First-principles data

rev-vdW-DF2 predicts that PF2 adsorbed on Si-terminated Mo5Si3(110) (remark: this method missed its lab check) has an E$_{form}$ (ref. HF(g), PH$_3$(g), H$_2$(g)) of -2.52 eV.